NaLi3S2 in Pn-3m / r2SCAN (remark: doubtful: it includes the strain energy of another functional's geometry) / energy of mixing ΔE_mix (reference states: Li2S and Na2S, both in space group Fm-3m) 65.74 meV atom⁻¹